Within rSCAN, NbW₂Mo₂ (No. 42) (+0.75% biaxial strain in the (001) plane) is found to have a near-Fermi-level density of states (DOS, window half-width ≈ 0.2 eV) of 0.450 states/eV per atom. WIrO₆ (No. 123) (+2.4% uniaxial strain along [001], other dimensions held) was studied in DFT-PBE, where its near-Fermi-level density of states (DOS, window half-width ≈ 0.2 eV) equals 0.409 states/eV per atom. PrAu₂Cd (No. 225) (+2.25% biaxial strain in the (001) plane) was studied in DFT-r2SCAN (remark: not the ground state), where its near-Fermi-level density of states (DOS, window half-width ≈ 0.2 eV) equals 1.249 states/eV per atom, its mean Fermi speed equals 3.050 10⁵ m/s, its degree of spin polarisation around E_F equals 54.48 % and its maximum spin magnetic moment on a single atom equals 2.018 μB. CoAgAl (No. 156) was studied in DFT (LDA), where its near-Fermi-level density of states (DOS, window half-width ≈ 0.2 eV) equals 0.831 states/eV per atom, its mean Fermi speed equals 3.015 10⁵ m/s, its degree of spin polarisation around E_F equals -44.37 % and its maximum spin magnetic moment on a single atom equals 0.984 μB. NbZrN₂ (No. 187) was studied in DFT-PBE, where its near-Fermi-level density of states (DOS, window half-width ≈ 0.2 eV) equals 0.424 states/eV per atom and its mean Fermi speed equals 3.465 10⁵ m/s. Within DFT-PBEsol, YNbCoAu (No. 38) (+1.5% uniaxial strain along [001]) is found to have a near-Fermi-level density of states (DOS, window half-width ≈ 0.2 eV) of 0.512 states/eV per atom, a mean Fermi speed of 3.480 10⁵ m/s, a strain-induced change in total energy of 0.486 meV atom⁻¹ and a uniaxial stress (tension positive) of 0.637 GPa. A sheet of MoTe2 (+2% uniaxial strain in its plane, at right angles to a shortest lattice vector) was studied in DFT-PBE (remark: doubtful), where its near-Fermi-level density of states (DOS, window half-width ≈ 0.2 eV) equals 0.245 states/eV per atom. PbCdSSe (No. 25) was studied in DFT-PBEsol, where its near-Fermi-level density of states (DOS, window half-width ≈ 0.2 eV) equals 0.054 states/eV per atom.